Simulation summary

the wet-etch step in which HF and H₃O⁺ in water jointly break the Al-N bond of the AlN cluster model AlCl₂(H₂O)-NHAl(OH)₂(H₂O) (1 M pre-complexed etchant, +3 explicit H2O, new metal-ligand bond forms first) was studied in ωB97M-V/C-PCM//B3LYP-D4 (remark: this method missed its lab check; the change with temperature is unreliable; the metal has fewer neighbors than in many solids, so may react far more easily than its film; the metal may hold too few waters; ωB97M-V's barriers on metals are below measured ones; forms with a further bridge, which can be much lower, were left out), where its log10(k_Eyring/s⁻¹) per bond at 80 °C with 1 mol/L pre-associated etchant equals 4.4.

the aqueous cleavage of the Si-O bond of Si(CH3)(OH)2-OSiH3 (a cluster model of a low-k organosilicate) by F⁻ (6 further explicit waters, etchant at 1 mol/L, associative path) was studied in PBE0-D3(BJ)/SMD//B3LYP-D4 (remark: this method missed its lab check; the change with temperature is unreliable), where its lg(k/s⁻¹) per bond from Eyring theory at 80 °C and c(etchant) = 1 mol/L equals 2.5.

the aqueous reaction Si(CH₃)(OH)₂-OSiH₃ + H2O (Si–O cleavage, low-k organosilicate cluster model) (pure water, 2 explicit water molecules added, via the associative pathway) was studied in DLPNO-CCSD(T)/CBS//B3LYP-D4 plus ωB97M-V/SMD solvation (remark: this method missed its lab check; the change with temperature is unreliable), where its log10 of the per-bond transition state theory rate in s⁻¹ at 80 °C in pure H2O equals -7.7 and its log10 of the per-bond transition state theory rate in s⁻¹ at 160 °C in pure H2O equals -5.8.

the aqueous cleavage of the Sc-O bond of ScCl2(H2O)-OSc(OH)2(H2O) (a cluster model of Sc2O3) by HF with H3O⁺ (3 further explicit waters, etchant at 1 mol/L, its parts already together, a path on which the metal first binds the new group) was studied in LC-ωPBE-D3(BJ)/SMD//B3LYP-D4 (remark: this method missed its lab check; the change with temperature is unreliable; the metal has fewer neighbors than in many solids, so may react far more easily than its film; the metal may hold too few waters; ωB97M-V's barriers on metals are below measured ones; forms with a further bridge, which can be much lower, were left out), where its log10(k_Eyring/s⁻¹) per bond at 80 °C with 1 mol/L pre-associated etchant equals 6.3.